| Compound | System | Functional | Remark | Ni 2p3/2 core-level shift with respect to the substrate line [eV] |
|---|---|---|---|---|
| bare NiSi (010) substrate (Pnma axes, b < a, c) | surface Ni atom (bonded to 5 Si, and to Ni of the adsorbate; 0.1 Å below the adsorbate-free surface's top heavy atom) beside reacted Ni(CO)4 (split into C3NiO3 (on Ni and Si) and CO (on Ni)), coverage 0.89 × 10¹⁴ cm⁻² | RPBE ΔSCF on r2SCAN+rVV10 geometries | its lab check passed, but had no case like this; the thin slab distorts; the surface is metastable, as it has a lower form; other products may be lower | -0.71 |